Computed values

crystal, symmetry, case, method, remark, result
Sc3Ga2N5, I-4m2, on the lattice of In3Ga2N5, optPBE-vdW, -, calculated smallest direct gap 2.090 eV
CaH6Ti, R-3, -, DFT-HSE06, -, calculated smallest direct gap 0.178 eV
C20F18N4, P-1, -, DD-RSH-CAM, -, calculated smallest direct gap 4.945 eV
Ag7Ni, I4/mmm, -, DFT-PBEsol, -, bulk modulus 128 GPa
BrH3Pb2, P-3m1, -, DFT-r2SCAN, -, lowest optical phonon at the zone centre (negative if imaginary) -599.4 cm⁻¹
AgGeRhS4, Imma, -, LC-ωPBE, -, calculated smallest direct gap 5.958 eV; median energy of the optical transitions 9.657 eV
Sr2TiNbO6, Fm-3m, -, PET-OMat-S (machine-learned potential), -, bulk modulus 166 GPa
GeN4O2SnTi8, Imm2, -2.4% biaxial strain in the (001) plane, DFT-r2SCAN, -, volume 11.3 Å³ per atom
CuHg2AlTe4, Pmn21, -, PBEsol0, -, calculated smallest direct gap 1.508 eV; median energy of the optical transitions 4.854 eV
Ga2Ge2S5, P-3m1, -3.6% biaxial strain in the (0001) plane, r²SCAN+rVV10, -, "density of states within about 0.2 eV of the Fermi level 0.141 states/eV per atom; energy relative to the unstrained cell 25.07 meV/atom; mean in-plane stress, positive in tension -6.162 GPa"
LuSe5, Cmcm, +3% biaxial strain in the (010) plane, optB88-vdW, -, density of states within about 0.4 eV of the Fermi level 0.582 states/eV per atom
Ir3MnPd, Imm2, -, DFT-PBEsol, not the ground state, density 18.05 g/cm³; mean distance to the nearest neighbour 2.617 Å; lattice constant a 2.683 Å; lattice constant b 3.742 Å; lattice constant c 13.52 Å; mean distance from the Ir site to its 12 nearest neighbours 2.679 Å
AgCu4NiSn2, Pm, -, SevenNet-0 (machine-learned potential), -, lowest optical phonon at the zone centre (negative if imaginary) 43.86 cm⁻¹
Cr3Nb7, C2/m, -, DFT-PBEsol, -, density of states within about 0.2 eV of the Fermi level 1.017 states/eV per atom
Ca2Co2Cu, Immm, spins up-up-down, AM05, -, density of states within about 0.4 eV of the Fermi level 1.034 states/eV per atom; spin polarisation near the Fermi level -15.19 %; largest spin moment on one atom 1.071 μB; energy relative to the parallel start -6.050 meV per Co atom
Al2O7W2, C2/m, -, DFT-r2SCAN, -, volume 11.1 Å³ per atom
BrHILu, P-3m1, -, r²SCAN+D3(BJ), -, volume 23.2 Å³ per atom
Br2FeI2Li, C2, "+1.5% biaxial strain in the (001) plane, other dimensions held", DFT-r2SCAN, -, net moment 0.00 μB per atom
NaCaLuH6, P-6, -0.8% biaxial strain in the (11-20) plane, r²SCAN+rVV10, doubtful, mean electron mass 1.04 electron masses
Bi5S4SbTe5, P3m1, -1% biaxial strain in the (0001) plane, PET-OMat-S+D3(BJ) (machine-learned potential), -, "energy relative to the unstrained cell 1.072 meV/atom; mean in-plane stress, positive in tension -0.562 GPa"
AgMo4Ru5, C2/m, -, PET-MAD-S 1.6 (machine-learned potential), -, volume 14.7 Å³ per atom
InLiO6Pb2, P-31m, -, DFT-r2SCAN, -, volume 13.1 Å³ per atom
AgCNS, C2/c, "-1.5% biaxial strain in the (100) plane, other dimensions held", DFT-PBEsol, -, calculated smallest direct gap 2.465 eV
stannite AZTS, -, at 1.5 GPa, DFT-HSE06, -, calculated band gap 1.48 eV